DFT results

Calculations on GeSn3Te4 [R3m] with G0W0 from r2SCAN (with r2SCAN's spin-orbit coupling added) yield a theoretical least direct gap by G0W0 with spin-orbit coupling of 0.22 eV and a theoretical excess of the least direct gap over the band gap by G0W0 with spin-orbit coupling of 0.00 eV.